Computed values

With DFT (r2SCAN), we obtain for the 119Sn Mössbauer spectrum of SrCaZnSn in F-43m an isomer shift (IS) at the Sn site relative to CaSnO3 or SnO2 of 1.99 mm/s and a quadrupolar splitting for Sn of 0.00 mm/s.
With DFT (r2SCAN), we obtain for the 119Sn Mössbauer spectrum of Ba3Sn4Bi in I4/mcm an isomer shift (IS) at the Sn site relative to CaSnO3 or SnO2 of 2.30 mm/s, a quadrupolar splitting for Sn of -0.62 mm/s, a V_zz at the Sn nucleus of 7.38 ×10²¹ V/m² and a (V_xx − V_yy)/V_zz at the Sn site of 0.29.
With DFT (r2SCAN), we obtain for the 119Sn Mössbauer spectrum of Y2MnSnO6 in R3 an isomer shift (IS) at the Sn site relative to CaSnO3 or SnO2 of 0.22 mm/s, a quadrupolar splitting for Sn of -0.17 mm/s, a V_zz at the Sn nucleus of 2.03 ×10²¹ V/m² and a (V_xx − V_yy)/V_zz at the Sn site of 0.01.
With DFT (r2SCAN), we obtain for the 119Sn Mössbauer spectrum of BaAuGa2Sn in Imm2 an isomer shift (IS) at the Sn site relative to CaSnO3 or SnO2 of 2.08 mm/s, a quadrupolar splitting for Sn of 0.94 mm/s, a V_zz at the Sn nucleus of -11.2 ×10²¹ V/m² and a (V_xx − V_yy)/V_zz at the Sn site of 0.20.